Q: What does DD-PBE0 on HSE06 geometries give for an interstitial Mo atom in baddeleyite-type hafnium(IV) oxide (charge +2, spin 1, about Ci symmetry, nucleus: Hf with 7 O at 2.03 to 2.23 Å, 3.83 Å from the atom with the most spin, mean of 2 alike) (remark: hardly checked against measurements for such a metal; the ground state is unsure; the isotropic part lacks core polarization)?
A: The isotropic ¹⁷⁷Hf hyperfine coupling a is 6.17 MHz and the axial ¹⁷⁷Hf hyperfine coupling b (A∥ = a + 2b) is 0.39 MHz.